DFT results

According to the study of a defect (r²SCAN, against HSE06's band edges), Co substituting for Zn (Co_Zn) in Cu2ZnSiTe2Se2 in C2 has an E_f(defect) at EF = (EV + EC)/2 for the most favorable chemical potentials of 0.54 eV.